{"compound": "B20 osmium monosilicide", "method": "DFT-PBE", "formation energy [eV atom⁻¹]": -0.33, "experiment": "formation enthalpy -65.2 kJ/mol (298 K)"}
{"compound": "Ba7CaPb8O24", "space_group": "Pm-3m", "method": "SevenNet-l3i5+D3(BJ) (machine-learned potential)", "remark": "without LO-TO splitting", "highest optical phonon frequency at Γ [cm^-1]": 603}
{"compound": "HfTiV2O8", "space_group": "P2", "system": "+1.6% biaxial strain in the (001) plane", "method": "DFT-PBE", "net magnetic moment μ [μ_B/atom]": 0.17}
{"compound": "Ni₆FeMn", "space_group": "P4/mmm", "system": "at 2.5 GPa", "method": "WC", "electronic density of states near the Fermi level (within about 0.4 eV) [states/eV per atom]": 0.897, "spin polarization P close to the Fermi level [%]": -16.39, "highest spin moment of any atom [μ_B]": 3.065}
{"compound": "ordered Na₀.₅Li₁.₅CO₃", "space_group": "C2/m", "system": "at 4 GPa", "method": "HSE06@PBE", "calculated min. direct gap [eV]": 6.477}
{"compound": "B2 RuZr", "space_group": "Pm3̄m", "system": "+2.4% biaxial strain in the (001) plane, other dimensions held", "method": "DFT-PBEsol", "remark": "without LO-TO splitting", "highest optical phonon frequency at Γ [cm^-1]": 169}
{"compound": "ordered Ga₀.₅Al₀.₅As₀.₅Sb₀.₅", "space_group": "R3m", "method": "WC", "formation energy [eV atom⁻¹]": -0.20}
{"compound": "SnRuSr₂O₆", "space_group": "I4/m", "system": "+1.6% uniaxial strain along [001], other dimensions held", "method": "DFT-PBEsol", "average nearest-neighbor distance [Å]": 2.119, "shortest bond length from Sn to its first coordination sphere [Å]": 2.055, "maximum first-shell Sn–neighbour separation r_max [Å]": 2.112}
{"compound": "SnSSe", "space_group": "R3m", "method": "DFT-PBE", "mean atomic volume [Å^3/atom]": 26.7}
{"compound": "GeSi2N4", "space_group": "Cc", "system": "+0.5% biaxial strain in the (010) plane", "method": "GFN1-xTB (tight binding)", "calculated min. direct gap [eV]": 3.607}
{"compound": "TiHf₂SiO₈", "space_group": "I4̄m2", "method": "DFT (LDA)", "mean atomic volume [Å^3/atom]": 11.1}
{"compound": "NbTiBa₂O₆", "space_group": "P4/mmm", "system": "on the lattice of Pb2TiNbO6", "method": "DFT (LDA)", "electronic density of states near the Fermi level (within about 0.2 eV) [states/eV per atom]": 0.181}
{"compound": "Ge3Sn", "space_group": "C2/m", "system": "+1.5% shear strain between [001] and [010]", "method": "MACE-MPA-0 (machine-learned potential)", "elastic strain energy [meV atom⁻¹]": 0.488, "τ [GPa]": 0.393}
{"compound": "CaSrHg2", "space_group": "Fm-3m", "method": "DFT (LDA)", "electronic density of states near the Fermi level (within about 0.2 eV) [states/eV per atom]": 0.562, "average band velocity magnitude at EF [10⁵ m/s]": 6.428}
{"compound": "Pb5Ge11", "space_group": "P3m1", "method": "PET-OMat-S (machine-learned potential)", "mean atomic volume [Å^3/atom]": 29.9}
{"compound": "ordered NbAs₀.₁₂₅P₀.₈₇₅", "space_group": "C2", "system": "+3% shear strain between [100] and [010]", "method": "DFT-PBE", "elastic strain energy [meV atom⁻¹]": 4.529, "τ [GPa]": 3.037}